DFT results

formula	symmetry	method	crystallographic density D_x [g/cc]	decomposition energy ΔE_d (compound minus competing phases) [meV per atom]	E_coh per atom [eV atom⁻¹]	electronic density of states at the Fermi level N(E_F) [per eV per atom]
Hg8Au5	I-43m	r2SCAN	16.08	120	1.50	0.24